1. Ti3N2 in Immm: r²SCAN resistivity ρ at 300 K 27 μΩ-cm